{"formula": "divanadium nitride (V2N)", "sg": "P-31m", "case": "vacancy-mediated Au diffusion, on the V sublattice, in a pair with one V vacancy", "xc": "r2SCAN", "Q_Bader(Au), lowest-energy state [e]": -0.98, "Au magnetic moment in the lowest-energy configuration [μB]": 0, "defect relaxation volume in the ground state [Å^3]": 3.2, "shortest Au-N distance in the lowest-energy state [Å]": 2.45, "shortest Au-V distance in the lowest-energy state [Å]": 2.51}
{"formula": "molybdenum phosphide (MoP)", "sg": "P-6m2", "case": "vacancy-mediated Au diffusion, on the Mo sublattice, in a pair with one Mo vacancy", "xc": "r2SCAN", "remark": "a structure wasn't relaxed in its final electronic state", "Bader atomic charge of gold in the transition-state configuration [e]": -0.14, "magnetic moment of Au at the transition state [μB]": 0, "transition-state relaxation volume [Å^3]": 11.6, "d_min(Au-P) at the TS [Å]": 2.36, "d_min(Au-Mo) at the TS [Å]": 2.92}